formula	space group	case	method	remark	result
monoclinic NaPSe3(110) surface	#12	film 12.0 angstroms in thickness	WC	doubtful: it includes the strain energy of another functional's geometry	surface energy 0.1 J m⁻²
cubic Mn2FeGe	#216	-	LDA+SOC	doubtful	density of states within about 0.2 eV of the Fermi energy 0.449 states/eV per atom; max. atomic spin moment m_s 2.275 μB; largest single-atom μ_orb (magnitude) 0.010 μB
cubic IrSn2	#225	chromium replacing tin (Cr_{Sn}), sublattice concentration 1/16	PBEsol+DMFT	-	max. long-lived d moment (PM state) 3.842 μB; largest equal-time local magnetic moment of any d shell 4.031 μB
Zn3AsBr2I	Pm	neutral Zn vacancy (next to 1 As and 3 Br), 28-atom cell, from the pure elements	DFT (PBEsol)	-	defect formation enthalpy ΔH_f 2.3 eV